Calculated properties

W3NbSe5Te3 (Cm), neutral missing selenium atom (site 1 of 5), relative to the pure elements, supercell of 24 atoms by r2SCAN+rVV10 → formation energy 3.50 eV
MnCs2Br6 (Fm-3m) by r²SCAN → largest spin moment on one atom 3.269 μB
Lu3Li3SeS5 (Cm) by PET-MAD-S 1.6 (machine-learned potential) → formation energy -2.09 eV/atom
AlGaCu2O4 (Pmma), neutral missing gallium atom, relative to the pure elements, supercell of 32 atoms by HSE06 (remark: doubtful: it includes the strain energy of another functional's geometry) → formation energy 8.23 eV
WTa3Se8 (Cm), nanosheet, 1 ML by WC → calculated band gap 0.00 eV
NiSe (R-3m), sheet, 4 layers by r2SCAN+D3(BJ) → mean distance to the nearest neighbour 2.300 Å, height between the outermost atoms 21.27 Å, mean spacing of the layers 6.022 Å
YLaGeSe(11-20) surface (R3m), thickness t = 8.4 Å by LDA → calculated band gap 0.00 eV
Zn4MgSe4Te(010) surface (Imm2), thickness t = 4.1 Å by SG4 → electron affinity 3.26 eV
Ca4GeS5, (100)-oriented film, around 9 Å in thickness, indices relative to the ordered structure's axes, outermost Ca exchanged for Cd by r²SCAN → ionization potential 5.21 eV
SnMgO2 (Pmm2), nanosheet, 1 ML by SCAN+rVV10 (remark: doubtful) → electron affinity 2.03 eV
CaRh2Ge2 (P4/nmm), neutral Rh vacancy (5-fold site), 30-atom cell by r²SCAN → mean outward shift of the defect site's first shell of neighbours -0.137 Å, largest shift of a host atom 0.197 Å
CuMoTi2 (Fm-3m) by PET-OMAD-S (machine-learned potential) → longitudinal speed of sound in a polycrystal 5.701 km/s, transverse speed of sound in a polycrystal 2.869 km/s, elastic Debye temperature 393.2 K